First-principles data

## (010) CaNi₂In₂ surface (space group C2/m), 7.9 Å thick film
HSE12s results
WF: 3.74 eV

## Ag₇Cu₃ (space group P4mm)
DFT-LDA results
remark: doubtful: it includes the strain energy of another functional's geometry
E_f: 0.06 eV atom⁻¹

## (010) Zr₂Ti₃Ge₄ surface (space group P2₁/c), 3.4 Å thick film
DFT (PBEsol) results
WF: 3.62 eV

## CrMnRh₆ (space group P4/mmm), Mg_Mn center, 1 out of 4
DFT (PBEsol) results
lattice parameter a: 5.306 angstrom
c-axis lattice parameter: 3.742 angstrom
mean dopant–neighbour distance over the 12 closest atoms: 2.704 angstrom
ΔV/V (per-atom volumes): 0.644 %

## Y₂C₃N₆ (space group C2/m)
GLLB-SC results
theoretical electronic band gap: 4.91 eV

## Y2Pt2In (space group P4/mbm)
PET-MAD-S 1.6 (machine-learned potential) results
incompressibility: 91 GPa

## Sc2CS (space group R-3m), neutral C vacancy, 28-atom cell, from the pure elements
hybrid DFT (HSE06) results
remark: doubtful: it includes the strain energy of another functional's geometry
ΔE_f: 1.38 eV

## GaPb₅STe₅ (space group P1), two solute atoms far from each other
hybrid DFT (HSE06) results
remark: doubtful: it includes the strain energy of another functional's geometry
E_int of the pair (< 0 for attraction): -0.594 eV

## (100) MgLaSn surface (space group I4/mmm), 9.1 Å thick film
PET-OMat-S (machine-learned potential) results
surface formation energy: 0.90 J/m2

## Ca₃Mg₂AgTl₆Al₃ (space group F222)
SOGGA11 results
DOS near E_F (about ±0.4 eV): 0.273 states/eV per atom

## PtCu3 (space group Fmmm)
r2SCAN-L results
theoretical electronic band gap: 0.00 eV
observed: PtCu3 (disordered fcc (A1), Fm-3m): band gap 0 eV (metallic, no gap)

## Sr₂CdPAs (space group Cmc2₁)
MS0 results
hole eff. mass (directional harmonic avg.): 0.377 m0

## (100) TaRhNiZn surface (space group I4̄m2), 3.9 Å thick film
HISS results
theoretical electronic band gap: 0.00 eV

## (100) Y₂Pt₂Sn surface (space group P4/mbm), 3.8 Å thick film
DFT-LDA results
remark: doubtful
DOS near E_F (about ±0.2 eV): 0.575 states/eV per atom

## CeIrAlH₂ (space group P6₃/mmc), neutral Ce_Al center, simulation box of 30 atoms
HSE03 results
remark: doubtful
total spin moment per cell: 7.837 μ_B

## BaW3Se3 (space group P63/m)
PET-MAD-S 1.6 (machine-learned potential) results
atomic volume: 22.8 Å³ per atom